First-principles data

Calculations on the decomposition of Co(CO)3(NO)* to Co(CO)2(NO)* + CO* on CH3-covered Al/Co-terminated CoAl(110) at 4.4 CH3/nm² (0.91 nm² cell) with harmonic transition-state theory on r2SCAN+rVV10//rev-vdW-DF2 (remark: the same calculation in rev-vdW-DF2 missed its lab check on clean surfaces' barriers; the saddle has no imaginary mode on a rigid slab; the layer rearranges into a higher form than its reference, and a lower one may exist; the slab's lower magnetic state isn't used; may be too fast, as any rise to the separated fragments isn't counted; further bonds break past the saddle) yield a log10(reaction probability per collision from the gas) at 300 °C, site blocking by the layer ignored of 0.0. Calculations on the fourth transition state in the aqueous cleavage of the Si-N bond of SiF3-NHSiF3 (a cluster model of silicon nitride) by HF2⁻ (3 further explicit waters, etchant at 1 mol/L, associative path; at this point: 2 H transfers) with B3LYP-D4/C-PCM yield a length of the Si–N bond to the leaving group of 1.932 Å and an abs(ν_imag) of 733 1/cm. With LDA, we obtain for wurtzite BeO with Zn on 4.17% of the cation sites (stress-free, one quasi-random Be46Zn2O48 cell, uniform polarization reversal through the layered hexagonal structure) a Ps along c (ΔP/2) of 124.5 μC/cm2. Calculations on the reaction Ni* + F* + SiI4(g) → NiI* + SiFI3(g) at a top Ni atom (originally bonded to 5 F) on NiF2(110) (1.20 nm² cell) with rev-vdW-DF2//r2SCAN+rVV10 (remark: not checked against measurements) yield a reaction energy of the ligand's uptake of -1.12 eV. With HSE06 ΔSCF on r2SCAN+rVV10 geometries, we obtain for a surface Al atom (bonded to 3 O, and to N of the adsorbate; 0.3 Å above the adsorbate-free surface's top heavy atom) beside intact adsorbed HNEtMe on bare α-Al2O3(0001) (coverage 0.73 per nm²) (remark: its calibration, in a metal, may not carry over) an EB(Al 2p3/2) (adsorbate-free surface E_vac = 0, calibrated to one experimental line) of 78.14 eV. With HISS, we obtain for the complex formed by a substitutional Au atom and interstitial vanadium in elemental silicon (net spin 2 μB at charge +2 and 1 μB at charge +1) (remark: may be a broken-symmetry spin state; such values missed their lab check) a Franck–Condon shift dFC in charge state +2, from the geometry of charge state +1 of 0.11 eV, a Huang-Rhys parameter for charge state +2, from the relaxed geometry of charge state +1 of 4.9, a ħω_eff, charge state q = +2, along the +2/+1 configuration coordinate of 23 meV, a Franck–Condon shift dFC in charge state +1, from the geometry of charge state +2 of 0.11 eV, a Huang-Rhys parameter for charge state +1, from the relaxed geometry of charge state +2 of 4.9 and a ħω_eff, charge state q = +1, along the +2/+1 configuration coordinate of 23 meV. With LC-ωPBE-D3(BJ)/SMD//B3LYP-D4, we obtain for the aqueous cleavage of the Si-O bond of Si(CH3)2-O in the ring Si(CH3)2O(SiH2O)3 (a cluster model of a low-k organosilicate) by acid hydrolysis with H3O⁺ (3 further explicit waters, etchant at 1 mol/L, associative path) (remark: this method missed its lab check; the change with temperature is unreliable; probably too high, as the hydronium must stay beside the bond) a log10 of the per-bond transition state theory rate in s⁻¹ at 80 °C in 1 M etchant of -3.7 and a log10 of the per-bond transition state theory rate in s⁻¹ at 160 °C in 1 M etchant of -2.4. With r2SCAN with semicore states, we obtain for a Zn atom (bonded to 4 O at 1.86 to 2.08 Å) in a-In–Ga–Zn–O with cation ratio In:Ga:Zn = 2:3:1 (defect-free, quenched sample 3) (remark: such values missed their lab check; a learned potential made the glass; the sign means little, as η is near 1) an electric quadrupole interaction constant C_Q(⁶⁷Zn) of -24.0 MHz. With r2SCAN, we obtain for an In atom (with a share of the trapped electrons; neighbours O at 2.08, 2.09 and 2.10 Å; nearest metal Zn at 2.60 Å; 1.22 Å from the defect) at an O vacancy (charge 0; the missing O was bonded to 1 In and 2 Zn; nearest metals In at 1.2 Å, Zn at 1.8 Å, Zn at 1.8 Å, In at 3.4 Å and Zn at 3.5 Å) in amorphous In-Zn-O with In:Zn = 1:1 (remark: a learned potential made the glass) an increase in s-electron count within the atomic sphere relative to the same atom without the defect of 0.10. With HSE06, we obtain for the N(O)–Ta(Hf) complex in monoclinic hafnium(IV) oxide (in its lowest form at each charge) (remark: the pair may not be bound; its two charges lie on unlike sites or axes; not checked against measurements) an ε(+3/0) − Ev of 1.41 eV, a shift per unit pressure of the (+3/0) defect level measured from the valence band edge, ET − EV of -6 meV/GPa and a pressure coefficient of the depth of the (+3/0) charge transition level below the conduction band edge of 7 meV/GPa. With RPBE, we obtain for Cu diffusion in bulk Rh (remark: the same calculation in r2SCAN missed its lab check) an energy of substitutional Cu relative to the lowest-energy Cu configuration there of 0.00 eV and a ΔE(Cu_Rh–V_Rh) vs. the lowest-energy Cu configuration there of 1.67 eV. With r2SCAN, we obtain for a normal Si–Si bond carrying an added S atom close to the Si(001)/Si4O5N2 interface (0.1 Å into the amorphous Si4O5N2 from interface 2) (remark: one site in one model; shallow levels aren't counted; the passivant doesn't stay bonded at the defect; includes a wider rearrangement of the stack) a thermodynamically stable charge state across the entire band gap of Si of 0.00 e. Calculations on the gas-phase dissociation nacnac → CH3NC(CH3)CHC(CH3)N + CH3 (parent molecule: the neutral radical of the N,N'-dimethyl-2,4-pentanediiminato ligand) with CCSD(T)//ωB97X-D3(BJ) (remark: not checked against measurements) yield a BDE at 0 K of 3.01 eV. Calculations on a Ge(Al) center in Al3InP4 (P-43m, #215) (an ordered alloy) with DD-RSH-CAM (remark: a lower state may be missing; a charge may not be stable; a further charge may be stable; this method missed its lab check) yield a lowest stable charge state q of -1 e. Calculations on a Cr(i) center in 4H-carborundum (P6_3mc, #186) (4H polytype, charge +1, 1 unpaired electron, no free-carrier scattering, 1e20 defects/cm³, averaged over directions) with r2SCAN + T-matrix and Boltzmann transport (remark: this method missed its lab check on dopants that give free carriers; the defect's scattering is probably a little low; leaves out scattering by the defect's spin or reorientation) yield a LTC at 300 K with the defect modelled as massless and altering only the interatomic force constants of 315 W m⁻¹ K⁻¹. Calculations on Ni on Ga's site in zinc-blende GaP (F-43m) (net spin 2 μB at charge -1 and 1 μB at charge -2) with HSE06 (remark: such values missed their lab check) yield a Franck–Condon shift dFC in charge state -1, from the geometry of charge state -2 of 0.17 eV, a Huang-Rhys parameter for charge state -1, from the relaxed geometry of charge state -2 of 8.5, a ħω_eff, charge state q = -1, along the -1/-2 configuration coordinate of 19 meV, a Franck–Condon shift dFC in charge state -2, from the geometry of charge state -1 of 0.16 eV, a Huang-Rhys parameter for charge state -2, from the relaxed geometry of charge state -1 of 8.1 and a ħω_eff, charge state q = -2, along the -1/-2 configuration coordinate of 18 meV. Calculations on a loss peak (mostly the O-H stretch of weakly hydrogen-bonded OH bonded to Si; the higher in wavenumber of 2 such) in the infrared difference spectrum (after less before, reacting groups only, field normal to the surface, 20 cm-1 line width) of the step O-H* + SiH3(NiPr2) → O-SiH3* + HNiPr2 on α-cristobalite SiO2(101) with 4.9 single silanols per nm² (1.6 nm² cell) with r2SCAN+rVV10 (remark: such values missed their lab check in r2SCAN+rVV10; the product may have lower forms) yield a harmonic frequency of 3773 1/cm. With PW6B95-D3(BJ)//ωB97X-D3(BJ), we obtain for the gas-phase abstraction Ga(C2H5)3 + NH2 → Ga(C2H4)(C2H5)2 + NH3 (remark: the same calculation in ωB97M-V missed its lab check on activation energies) an activation enthalpy at 298 K relative to the separated reactants on the doublet surface of -64.9 kJ/mol. Calculations on a Si atom (bonded to 3 O at 1.58 to 1.71 Å and 1 N at 1.82 Å; 2.7 Å from the defect's centre; 0.9 Å into the amorphous SiO2 from the interface) at an O vacancy (charge +2; 1.4 Å into the amorphous SiO2 from the interface) in a stack of SiO2 on (1-100) GaN with r2SCAN ΔSCF on HSE06 geometries (remark: atoms' shifts narrowly missed their lab check; one small model of the interface; the frozen core made Si's shifts 12% too large in test molecules) yield a ΔEB(Si 2p) relative to the same atom in the defect-free system of 1.23 eV. Calculations on cleavage of Hf-O in Hf(OH)3-OHf(OH)3 by HOOC-COOH in water, Hf(OH)3-OHf(OH)3 being a cluster model of HfO2 (3 further explicit waters, etchant at 1 mol/L, a path on which the metal first binds the new group) with ωB97M-V/C-PCM//B3LYP-D4 (remark: this method missed its lab check; in ωB97M-V/SMD it lies below a neighboring minimum, so is no barrier from that side; includes the metal's uptake of water; the metal may hold too few waters; forms with a further bridge, which can be much lower, were left out) yield a Gibbs free energy of the first transition state (Hf-O bond formation) relative to the separated reactants at 25 °C of -130.4 kJ/mol. Calculations on a C atom (in CH3; bonded to 3 H, and to Al of the surface) of reacted SiMe3(NHSiMe3) (split into C5H16NSi2 (on Al and N) and CH3 (on Al)) on bare, unpassivated (10-10) AlN (coverage 0.59 per nm²) with HSE06 ΔSCF on r2SCAN+rVV10 geometries (remark: not checked against measurements; other products may be lower) yield a core-level C 1s binding-energy shift (relative to C bonded to 3 H and Si in gaseous SiMe3(NHSiMe3)) of -1.74 eV. With r2SCAN ΔSCF on r2SCAN+rVV10 geometries, we obtain for a surface Zr atom (bonded to 6 O, and to Cl of the adsorbate; 1.5 Å below the adsorbate-free surface's top heavy atom) beside intact adsorbed SiH2Cl2 on hydroxylated monoclinic ZrO2(-111), with 4.5 bridging OH per nm² (coverage 0.75 per nm²) (remark: its lab check passed, but had no case like this; at best metastable, as a reacted form is lower; a bond of the surface opens; less sure for a transition metal in a compound) a ΔBE(Zr 3d5/2) vs. the substrate peak of 0.13 eV, a Zr 3d5/2 XPS shift due to initial-state effects, measured from the substrate's own peak of 0.07 eV and a ΔBE_final(Zr 3d5/2) vs. substrate peak of 0.06 eV. Calculations on an In atom (bonded to 6 O; 2.74 Å from the defect) at interstitial H (charge +1; as a hydroxyl; nearest metals Ga at 2.4 Å, Ga at 2.5 Å, In at 2.6 Å, In at 2.6 Å and In at 2.7 Å) in amorphous In-Ga-O with In:Ga = 1:1 with r2SCAN (remark: such values missed their lab check, which had only other elements; a learned potential made the glass) yield a C_Q (e²qQ/h) of ¹¹⁵In of -268 MHz and an electric field gradient asymmetry parameter of 0.85. Calculations on an As dangling bond backed by one each of As, Ga and In, with an S atom added, near the interface of Al2O3 on As-terminated In0.5Ga0.5As(001) (0.9 Å into the In0.5Ga0.5As from interface 1, the upper As-terminated (001) face of In0.5Ga0.5As against Al2O3) with HISS (remark: one site in one model; the carrier is trapped on other atoms nearby; the site was built around H, so may be tight; a lower structure may be missing; the passivant also bonds to other atoms; not checked against measurements) yield a binding energy relative to an isolated S atom (positive if bound) with the Fermi level at the valence band maximum of In0.5Ga0.5As of 3.46 eV. Calculations on As on N's site next to Be on Ga's site in wurtzite GaN (P63mc) (charge +1, Cs symmetry, local vibrational mode: the 6th highest of 7, in a phonon gap) with r2SCAN (remark: the structure may be metastable in r2SCAN; the structure changed as it relaxed) yield a mode kinetic energy fraction on N at 1.70 Å from the defect Be atom (higher value of 2 such neighbors) of 0.22, a fractional contribution to the mode's kinetic energy from the smaller contributor of 2 nitrogen atoms 1.70 Å from the defect's beryllium of 0.20, a fraction of the mode's kinetic energy localized on the defect's Be atom of 0.20, a fractional contribution to the kinetic energy of the mode from one arsenic atom located 2.31 Å from the defect beryllium of 0.05 and a fractional contribution to the kinetic energy of the mode from one nitrogen atom located 1.71 Å from the defect beryllium of 0.03. Calculations on a Ga atom (bonded to 4 O; 2.90 Å from the defect) at an O vacancy (charge +2; the missing O was bonded to 1 In and 2 Ga; nearest metals Ga at 2.2 Å, In at 2.3 Å, Ga at 2.7 Å, Ga at 2.9 Å and Ga at 3.3 Å) in amorphous In-Ga oxide (In:Ga = 1:5) with LAK on r2SCAN geometries (remark: such values missed their lab check; a learned potential made the glass) yield a C_Q(⁷¹Ga) of 27.7 MHz. With r2SCAN-D4//ωB97X-D3(BJ), we obtain for the gas-phase oxygen transfer Rh(hfac)(CO) + N2O → RhO(hfac)(CO) + N2 (hfac: hexafluoroacetylacetonate) (remark: the same calculation in ωB97M-V missed its lab check on activation energies; a far lower saddle may exist) an enthalpic barrier at 298 K from infinitely separated reactants along the triplet reaction path of 81.2 kJ/mol. Calculations on a single Ni adatom at a densely packed step edge of W(110) with PBEsol (remark: the same calculation in r2SCAN+rVV10 missed its lab check on metal adatoms) yield an E_ads at the step foot (vs. free atom, negative = bound) of -5.885 eV. With r2SCAN with half a core hole, we obtain for an O atom (of a hydroxyl; neighbours Ga at 1.98 Å (which has 4 O), Zn at 2.26 Å (5 O), In at 2.28 Å (6 O); H at 1.016 Å; 1.02 Å from the defect) at interstitial H (charge +1; as a hydroxyl; nearest metals Ga at 2.3 Å, Zn at 2.5 Å, In at 2.7 Å, Ga at 2.7 Å and Zn at 2.8 Å) in amorphous In-Ga-Zn oxide (In:Ga:Zn = 2:1:1) (1 eV broadening, energy scale calibrated to ZnO's measured peak) (remark: not checked against measurements; a learned potential made the glass) an O K-edge absorption cross section at the 1st of 2 peaks of 1.27 Mb and an absolute height of the 2nd of 2 peaks in the oxygen K-edge absorption spectrum of 1.18 Mb. With r2SCAN+rVV10//rev-vdW-DF2, we obtain for SiH3SiHSiH3 on Ni/Si-terminated NiSi(111) with 8.6 preadsorbed CO per nm² (1.16 nm² cell) (remark: the same calculation in rev-vdW-DF2 missed its lab check on clean surfaces; the layer rearranges into a higher form than its reference, and a lower one may exist) a formation energy relative to SiH4(g) and H2(g) of 0.57 eV and an adsorption energy penalty vs. the clean surface (positive = weaker binding) of 1.80 eV. With harmonic transition-state theory on r2SCAN+rVV10//rev-vdW-DF2, we obtain for the elementary step CH3CH2OH* → CH3CH2O* + H* on the Ir(111) surface precovered by 2.5 Me-amd nm⁻² (1.61 nm² cell, Me-amd: N,N'-dimethylacetamidinate) (remark: the same calculation in rev-vdW-DF2 missed its lab check on clean surfaces' barriers) a 200 °C forward rate constant, log10(k/s⁻¹) of 7.2, a 300 °C forward rate constant, log10(k/s⁻¹) of 8.0, a 400 °C forward rate constant, log10(k/s⁻¹) of 8.6 and a log10(k_rev/s⁻¹) at 300 °C, per site at unit coverages of 7.9. Calculations on a surface Ta atom (bonded to H and 10 Ta; level with the adsorbate-free surface's top heavy atom; one of 2 alike) beside the adsorbed product of the step SiH4 → SiH3* + H* on bare Ta(110) surface (coverage 0.81 per nm²) with PBEsol ΔSCF on r2SCAN+rVV10 geometries (remark: its lab check passed, but had no case like this; the product may have lower forms) yield a Ta 4f7/2 core-level binding energy (CLBE, Fermi-level reference, aligned to one measured peak) of 21.87 eV and a ΔBE(Ta 4f7/2) vs. the substrate peak of 0.30 eV.